rev-vdW-DF2//r2SCAN+rVV10 predicts that the reaction O-H* + Ru(cymene)(chd) → O-Ru(cymene)(chd·H)* (Ru(cymene)(chd) = (1,3-cyclohexadiene)(p-cymene)ruthenium) on amorphous Al2O3 film surface with an areal OH density of 7.2/nm² (1.11 nm² surface unit cell) (remark: r2SCAN+rVV10 missed its lab check on barriers; a lower path may exist; crowded by its periodic images; one patch of a glass that a learned potential made; the saddle may be that of another motion; the slab has a lower form) has a ΔETS (vs. separated reactants) of -0.08 eV.

r2SCAN+rVV10 gives the reaction O-InMe2* + O3 → O-InMe(CH2-OOOH)* (oxidant's insertion; following O-H* + InMe3 → O-InMe2* + CH4; the grafted In is bonded to one O and one OH of the surface) on OH-terminated α-cristobalite SiO2(101), 4.9 single SiOH/nm² (surface cell area 1.63 nm²) (remark: not checked against measurements; one determinant describes ozone poorly) a relative energy of the transition state (zero = separated reactants) of 0.27 eV and an activation energy of the reverse reaction of 2.30 eV.